- Ni1 O4 Pb1 Pd1 [Imma, No. 74]: HSE calculated minimum direct band gap 0.90 eV, calculated E_gap with SO coupling 0.85 eV